Simulation summary

ordered InSe0.5S0.5 (P1, no. 1)
functional: rev-vdW-DF2
energy of mixing ΔE_mix (reference states: InSe and InS, both in space group C2/m): 6.375 meV per atom